First-principles data

Task: estimate the DFT-r2SCAN result for Co$_{5}$PtTaTi [Pmm2].
Answer: volume 12 Å³/atom

Q: What does MACE-MPA-0 (machine-learned potential) give for AsBa$_{4}$Cl$_{5}$ [Immm]?
A: The shear modulus (Hill average) is 12.82 GPa, the Young's modulus (Hill average) is 33.00 GPa, the Poisson's ratio (Hill average) is 0.287, the longitudinal speed of sound in a polycrystal is 3.468 km/s, the transverse speed of sound in a polycrystal is 1.895 km/s and the elastic Debye temperature is 188.3 K.